First-principles data

Crystal, Case, Theory, Remark, Bader charge on Al at the site of attack [e], q_Bader(leaving O) [e], Bader charge on the Cl atom of the molecule [e], Bader charge q(H) of the transferred atom [e]
vitreous Al2SiO5, "reaction Al-O + HCl → Al-Cl + H-O of one molecule with one Al-O bond, at a typical 1.75 Å Al–O bond (attacked Al with CN = 4 to O, leaving O bound to 1 Si + 2 Al, angles 116° and 150° to the bond), initial state with the molecule next to it", r2SCAN+rVV10, a learned potential made the glass, 2.48, -1.70, -0.39, 0.32